Computed values

orthorhombic CuTaS3 (space group Pnma), -2.25% uniaxial strain along [001]; optB88-vdW; CBM effective mass 0.85 m_0
tetragonal KScTi2O6 (space group I-42m); PBEsol; CBM effective mass 1.23 m_0